First-principles data

- Cl10Mn3Rb4 in I4/mmm: r²SCAN+U+rVV10 average Bader volume of Rb 27.8 Å^3, average Bader volume of Mn 11.0 Å^3, average Bader volume of Cl 30.7 Å^3
- N6Ti5Zr in C2/m: r2SCAN V_zz(Zr) -0.39 ×10²¹ V/m², EFG asymmetry (Zr) 0.39, magnitude of C_Q(Zr) 1.65 MHz, highest-frequency Zr NQR line 0.481 MHz